Compound; Symmetry; Case; Functional; Remark; Result
Y5AsSe4; Immm; -; r2SCAN meta-GGA; -; "crystallographic density Dx 5.77 g/cm^3; energy above the convex hull of competing phases 7 meV per atom; E_coh 5.36 eV/atom; density of states at the Fermi level 0.45 per eV per atom"
Ca2NH; R-3m; -; AFQMC on cohesion (with the RPA's size correction); -; "AFQMC cohesive energy 3.57 eV/atom; correlation fraction of the cohesive energy (E_coh^corr/E_coh) 41 %"
TiP2; Pnma; (101) facet; r2SCAN meta-GGA; -; surface energy γ 1.17 J m-2
Sc2Ni3Ge5; Cmc21; double counting: fixed, bands: r2scan, kelvin: 600; r2SCAN+DMFT at 600 K with a fixed double counting; -; smaller of the magnetic-ion shares of the valence and conduction band edge states in DMFT, taken as 0 when no gap exists or a wide band sets it 0.00 %
cubic PbTiO3; -; -; AFQMC on cohesion (against r2SCAN); -; ΔE_coh (AFQMC − DFT) -0.08 eV/atom
CsLiCd3O4; Cm; -; r2SCAN meta-GGA; -; volume per atom 16.0 Å³ per atom
SrMg2N2; P-3m1; -; derived from AFQMC on cohesion (with the RPA's size correction); -; correlation part of the cohesive energy 1.81 eV/atom
SbTeBr; P3m1; -; G₀W₀@r2SCAN (with r2SCAN's spin-orbit coupling added); -; "theoretical G0W0+SOC direct band gap 1.22 eV; theoretical difference between the direct and fundamental band gaps (G0W0+SOC) 0.02 eV"
Sr3Ti6Ta2O21; P6_3/mcm; -; r2SCAN+U; the magnetic order is undecided; net spin moment 0.06 Bohr magnetons per atom
Nb3Te2; I4/mmm; -; r2SCAN+rVV10; -; ΔHf -0.42 eV/atom
La3Ga5TaO14; P321; -; r2SCAN meta-GGA; -; ΔHf -2.74 eV/atom
BaSb2Se4; P21/c; -; r2SCAN meta-GGA; -; bulk modulus B 25 GPa